DFT results

Within rev-vdW-DF2, the band of the bend of OH bonded to Si (mixed with the rock of CH3 bonded to Si; Si-O stretch of OH bonded to Si; 2 modes per cell) at the reacting site after the step O-H* + SiMe3(NMe2) → O-SiMe3* + HNMe2 on α-cristobalite SiO2(101) with a single-silanol density of 4.9 nm⁻² (computational cell 1.6 nm² in area) (remark: such values missed their lab check in r2SCAN+rVV10; the product may have lower forms) is found to have an intensity-weighted mean harmonic frequency of 876 cm⁻¹. Within r²SCAN, N on O's site in MgO [Fm-3m] (charge +4, Cs symmetry, local vibrational mode: the 2nd highest of 4, an asymmetric O-N-O stretch) (remark: its lab check passed, but had no case like this) is found to have a harmonic frequency of 853 cm⁻¹ and a localised-mode wavenumber in the harmonic approximation for ¹⁵N rather than ¹⁴N on the defect's N site of 839 cm⁻¹. Within HSE06 at r2SCAN's lattice, N_O-Al_Y in cubic Y2O3 (charge 0, C1 symmetry, local vibrational mode: the 2nd highest of 2, mainly a stretch of O-Al) (remark: its lab check passed, but had no case like this; may lie within the host's longitudinal optical band) is found to have a harmonic frequency of 634 cm⁻¹. Within PBEsol at r2SCAN's lattice, O on As's site next to interstitial H in zinc-blende GaAs [F-43m] (charge +2, Cs symmetry, local vibrational mode: the 2nd highest of 5, a bend or wag of H across its bond to O) is found to have a harmonic wavenumber for a supercell of 64 lattice sites with single-k-point sampling of 986 cm⁻¹. The band of the in-plane vibration of H bonded to three Ru (the lower in wavenumber of 2 such; one mode per cell) at the reacting site after the step OMe* → H2C=O* + H* (earlier: OMe is adsorbed alone) on clean (0001) surface of ruthenium (computational cell 1.0 nm² in area) was studied in r2SCAN+rVV10 (remark: such values missed their lab check in r2SCAN+rVV10; the product may have lower forms), where its harmonic vibrational frequency equals 764 cm⁻¹ and its harmonic wavenumber with deuterium substituted for hydrogen equals 540 cm⁻¹. Within r2SCAN+rVV10, the band of the C-C stretch of CH3 bonded to C (mixed with the N-C stretch of CH2 bonded to C and N; the lower in wavenumber of 2 such; one mode per cell) at the reacting site after the step O-H* + Hf(NEtMe)4 → O-Hf(NEtMe)3* + HNEtMe on (2×1)-reconstructed Si(100) surface with each dimer capped by one OH and one H and all OH on the same side of the row (computational cell 1.2 nm² in area) (remark: the product may have lower forms) is found to have a harmonic vibrational frequency of 891 cm⁻¹ and a harmonic wavenumber with deuterium substituted for hydrogen of 738 cm⁻¹. Within r2SCAN+rVV10, the band of the C-H stretch of CH3 bonded to N (the lower in wavenumber of 2 such; one mode per cell) at the reacting site after the step SiMe3(NMe2) → SiMe3* + NMe2* on Ge(100)-p(2×2) (clean, buckled dimers) (computational cell 1.3 nm² in area) (remark: the product may have lower forms) is found to have a harmonic vibrational frequency of 2903 cm⁻¹, a Morse-corrected vibrational frequency of 2772 cm⁻¹ and a harmonic wavenumber with deuterium substituted for hydrogen of 2094 cm⁻¹. Within r2SCAN+rVV10, the band of the torsion of OH bonded to Hf (mixed with the motion of the slab's own bonds; one mode per cell) at the reacting site before the step O-H* + TaCl5 → O-TaCl4* + HCl on hydroxylated m-HfO2(-111) with 2.3 terminal and 2.3 bridging OH groups per nm² (computational cell 1.3 nm² in area) (remark: such values missed their lab check in r2SCAN+rVV10; less sure, as it couples to atoms that were held) is found to have a harmonic vibrational frequency of 552 cm⁻¹.